At the transition-state theory on HSE06-D3(BJ)//r²SCAN+rVV10 level, the reaction C8H11O3Si* + H2O → C8H12O3Si + OH* at a full inhibitor layer of trimethoxy(phenyl)silane (bound by SiPh(OMe)3 + H* → SiC8H11O2* + CH4O; 2.5 per nm²) on a-HfO₂ with an OH site density of 6.7 sites/nm² (cell footprint 1.19 nm², gas pressure set to 10 Pa) (remark: r2SCAN+rVV10 missed its lab check on layers' densities and losses; a higher saddle may lie on the way; an unconfirmed saddle; one patch of a glass that a learned potential made; the loss may only thin the layer; with estimated vibrations) shows a log10 of the net rate per site in s⁻¹, ignoring competing reactions (150 °C) of -5.4, a log10 of the net rate per site in s⁻¹, ignoring competing reactions (250 °C) of -4.2, a log10 of the net rate per site in s⁻¹, ignoring competing reactions (350 °C) of -3.4 and a log10 of the net rate per site in s⁻¹, ignoring competing reactions (450 °C) of -2.7.